Computed values

We ran vdW-DF3-opt2 on the (100) surface of Cu5Sn (Cmmm) (7.6 Å film) and found that its electronic DOS in a window of about ±0.2 eV centered on the Fermi energy is 0.336 states/eV per atom.
When the (010) surface of ZrCoGe (Pnma) (7.8 Å film) is calculated with r2SCAN+rVV10, the electronic DOS in a window of about ±0.2 eV centered on the Fermi energy is 0.768 states/eV per atom.
We ran r2SCAN+rVV10 on CrRuO4(100) surface (Cmmm) (12.6 Å thick layer) (remark: doubtful) and found that its electronic DOS in a window of about ±0.2 eV centered on the Fermi energy is 0.316 states/eV per atom, its spin polarization near the Fermi level is 64.07 % and its maximum spin magnetic moment on a single atom is 2.171 μB.
We ran DFT-r2SCAN on a slab cut parallel to the (110) plane of Al2AuSc3 (about 10 Å thick, with zinc in place of the outermost aluminum) and found that its electronic DOS in a window of about ±0.2 eV centered on the Fermi energy is 0.779 states/eV per atom.
When In4PtSc5 (P4/mmm) is calculated with SG4, the electronic DOS in a window of about ±0.2 eV centered on the Fermi energy is 0.861 states/eV per atom.
We ran vdW-DF-cx on TiHf2N (Immm) and found that its electronic DOS in a window of about ±0.2 eV centered on the Fermi energy is 0.621 states/eV per atom and its average vF is 3.241 10⁵ m/s.
We ran optPBE-vdW on MnTi4Zr (C2/m) and found that its electronic DOS in a window of about ±0.2 eV centered on the Fermi energy is 0.910 states/eV per atom.
We ran DFT-PBEsol on Ir3V (P63/mmc) and found that its electronic DOS in a window of about ±0.2 eV centered on the Fermi energy is 0.397 states/eV per atom.
We ran DFT-r2SCAN on CuAl2-type NiTa2(100) surface (9.2 Å thick layer) and found that its electronic DOS in a window of about ±0.2 eV centered on the Fermi energy is 1.002 states/eV per atom.
When BiRuSc2 (P4/mmm) is calculated with DFT-r2SCAN (remark: doubtful), the electronic DOS in a window of about ±0.2 eV centered on the Fermi energy is 0.254 states/eV per atom and the average vF is 7.405 10⁵ m/s.
When InPtRh2(100) surface (I4/mmm) (8.0 Å thick layer) is calculated with HISS, the electronic DOS in a window of about ±0.2 eV centered on the Fermi energy is 0.519 states/eV per atom.
When Ga2AgPt3(110) surface (P4/mmm) (4.0 Å thick layer) is calculated with TASK, the electronic DOS in a window of about ±0.2 eV centered on the Fermi energy is 0.266 states/eV per atom.
We ran BEEF-vdW on Hf3Co2NiSi3 (P3m1) and found that its electronic DOS in a window of about ±0.2 eV centered on the Fermi energy is 0.298 states/eV per atom.
When CuAuY2Si2(11-20) surface (P-6m2) (6.3 Å thick layer) is calculated with SOGGA, the electronic DOS in a window of about ±0.2 eV centered on the Fermi energy is 0.726 states/eV per atom.
When AlGaPd2Mg4(11-20) surface (P-6m2) (4.4 Å thick layer) is calculated with BEEF-vdW (remark: doubtful), the electronic DOS in a window of about ±0.2 eV centered on the Fermi energy is 0.727 states/eV per atom.
We ran r2SCAN+rVV10 on Y5LaSb6(010) surface (C2/m) (19.6 Å thick layer) and found that its electronic DOS in a window of about ±0.2 eV centered on the Fermi energy is 0.202 states/eV per atom.
We ran DFT-r2SCAN on a slab cut parallel to the (0001) plane of Ni9Pt2Mn (roughly 12 Å in thickness, a {111} face of the cubic parent, outermost nickel substituted with cobalt) and found that its electronic DOS in a window of about ±0.2 eV centered on the Fermi energy is 0.785 states/eV per atom, its spin polarization near the Fermi level is -73.30 % and its maximum spin magnetic moment on a single atom is 3.723 μB.
When GaAg2SrGe(100) surface (I4mm) (6.7 Å thick layer) is calculated with PBEsol+D3(BJ), the electronic DOS in a window of about ±0.2 eV centered on the Fermi energy is 0.539 states/eV per atom.
When Bi3PtBa(010) surface (Pmn21) (19.6 Å thick layer) is calculated with vdW-DF3-opt2, the electronic DOS in a window of about ±0.2 eV centered on the Fermi energy is 0.462 states/eV per atom.
We ran DFT (LDA) on Ni5Fe(110) surface (P4/mmm) (5.2 Å thick layer) and found that its electronic DOS in a window of about ±0.2 eV centered on the Fermi energy is 1.560 states/eV per atom, its spin polarization near the Fermi level is -65.04 % and its maximum spin magnetic moment on a single atom is 3.011 μB.
We ran HSE12s on the (10-10) surface of Ni2H (P-3m1) (10.9 Å film) and found that its electronic DOS in a window of about ±0.2 eV centered on the Fermi energy is 0.092 states/eV per atom, its spin polarization near the Fermi level is 13.13 % and its maximum spin magnetic moment on a single atom is 0.974 μB.
When BiU2N2 (I4/mmm) is calculated with PBEsol+SOC, the electronic DOS in a window of about ±0.2 eV centered on the Fermi energy is 1.472 states/eV per atom, the maximum spin magnetic moment on a single atom is 1.230 μB and the maximum absolute local orbital moment is 1.447 μB.
When Ga2MoTa3C2(11-20) surface (P3m1) (7.7 Å thick layer) is calculated with vdW-DF3-opt1, the electronic DOS in a window of about ±0.2 eV centered on the Fermi energy is 0.654 states/eV per atom.
When Ti2ZnGe3 (Amm2) is calculated with SG4, the electronic DOS in a window of about ±0.2 eV centered on the Fermi energy is 0.511 states/eV per atom.